Computed values

Within r2SCAN, the (001) surface plane of LaNiGa2 (Cmmm, no. 65) (outermost layer a half-occupied layer of La2Ga, subsurface Ni2Ga3) is found to have an electron work function of 2.91 eV.
Within r2SCAN, the (010) surface of PtP2O6 (Pmna) (ending in half a plane of Pt over 2 O, from the bulk band edges) is found to have a VBM depth below vacuum of 7.95 eV.
Within r²SCAN with HSE06 band edges, F at the O position (F_{O}) in TiSnO4 (Cm, no. 8) (site 2a at 0.12 0 0.78) (remark: further charges may be stable) is found to have a number of singly occupied orbitals in the +1 charge state of 0.00 and a number of singly occupied orbitals in the 0 charge state of 1.
Within r2SCAN, the (112) surface plane of ZnSO4 (Cmcm, no. 63) (outermost layer O, subsurface O and O) is found to have a Δz of surface O (positive away from the slab center) of -0.04 Å.
The (10-11) surface plane of MAX-phase Cr2GaN (outermost layer N, subsurface Ga and, on the other side, outermost layer Ga, subsurface Cr) was studied in r2SCAN, where its averaged surface energy E_surf equals 1.55 J m-2 and its average isotropic surface stress (positive = tensile) equals 0.7 N/m.
Within r2SCAN, the (100) surface plane of arsenopyrite-type RhSb2 (outermost layer Sb, subsurface Rh) is found to have an electron work function of 4.77 eV.
The (01-12) surface plane of calcite-type AlBO3 (outermost layer a half-occupied layer of BO, subsurface O) was studied in r2SCAN, where its surface energy equals 1.50 J m-2.
Within r²SCAN+rVV10 with HSE06 band edges, a Te self-interstitial (Te_{i}) in GeSb2Te4 (R3m, no. 160) (in the growth that favours it most) (remark: further charges may be stable) is found to have a formation energy at the VBM for charge state +2 of 1.79 eV, a formation energy at the VBM for charge state +1 of 1.70 eV, a formation energy at the VBM for charge state 0 of 1.61 eV and a formation energy at the VBM for charge state -2 of 1.68 eV.
A pair made of P at the Te position and a Te vacancy (P_{Te}–V_{Te}) in CdTe was studied in HSE06 (remark: the host may rearrange around P_Te(+1)), where its binding energy E_b (Fermi level at the valence band maximum, positive if bound) equals 0.36 eV.
F vacancy in CaMg(AsO4)F (C2/c) was studied in DD-RSH-CAM, where its transition level (+/-) above E_v equals 6.08 eV and its transition level (+/-) below E_c equals 2.76 eV.
stannite Ag2ZnSnS4 was studied in r2SCAN, where its formation enthalpy equals -0.48 eV per atom.
Within r2SCAN, the (110) surface plane of rock-salt YP (outermost layer a half-occupied layer of YP, subsurface YP) is found to have a Δz of surface Y (positive away from the slab center) of -0.24 Å and a Δz of surface P (positive away from the slab center) of -0.05 Å.
Within r²SCAN with HSE06 band edges, Be at the Al position (Be_{Al}) in AlAs (in the growth that favours it most) is found to have a defect formation enthalpy with the Fermi energy at midgap of 0.11 eV.
The (010) surface plane of ordered Sr0.75Ca0.25CuO2 (Pmmm, no. 47) (outermost layer Sr3CaO4, subsurface Cu4O4) was studied in r2SCAN, where its electron work function equals 2.69 eV.
Sc4C2F3 (P-3m1, no. 164) was studied in r²SCAN+rVV10, where its formation enthalpy equals -2.33 eV per atom.
A H interstitial defect (H_{i}) in SrGa2Ge2O8 (P21/c, no. 14) (in the growth that favours it most) was studied in r²SCAN with HSE06 band edges, where its defect formation enthalpy with the Fermi energy at midgap equals 0.17 eV.
Within r²SCAN with HSE06 band edges, F at the O position (F_{O}) in YBO2Se (Cmc21, no. 36) (site 4a at 0 0.12 0.52, in the growth that favours it most) is found to have a defect formation enthalpy with the Fermi energy at midgap of 1.60 eV.
A Mg vacancy (V_{Mg}) in ordered Mg0.75Hg0.25S (Pmn21, no. 31) (site 4b at 0.25 0.67 0.0) was studied in HSE06, where its transition level (0/2-) above E_v equals 1.57 eV and its transition level (0/2-) below E_c equals 1.66 eV.
Interstitial O in Bi2Mg4O9 (P-3c1) was studied in r²SCAN with HSE06 band edges, where its zero-phonon line (ZPL) for electron capture at q = +1 equals 1.56 eV and its reorganisation energy λ for electron capture by a centre of charge +1 equals 1.06 eV.
The (010) surface plane of ordered ScSe0.2S0.8 (Immm, no. 71) (outermost layer Sc5SeS4, subsurface Sc5SeS4) was studied in r2SCAN, where its mean in-plane tensile surface stress equals 2.6 N/m.
Within r²SCAN+rVV10, a neutral As vacancy in BaAl2As2 (P21/c) (site 4e at 0.29 0.12 0.96, As-rich) is found to have a formation energy E_f of 3.23 eV.
Ag2Mn3V3O12 (C2/c) was studied in r2SCAN, where its formation enthalpy equals -2.08 eV per atom.
Within HSE06, the (210) surface plane of rock-salt AlN (outermost layer AlN, subsurface AlN, from the bulk band edges) is found to have an electron affinity (EA) of -0.46 eV. As measured, AlN (P63mc) has an electron affinity of 1.9 eV.
Al at the Mg position (Al_{Mg}) in Cs4Mg3H10 (Cmce, no. 64) (site 4a at 0 0 0) was studied in DD-RSH-CAM (remark: further charges may be stable), where its donor level (+/0) above E_v equals 4.86 eV, its donor level (+/0) below E_c equals 0.79 eV, its acceptor level (0/-) above E_v equals 5.19 eV and its acceptor level (0/-) below E_c equals 0.46 eV.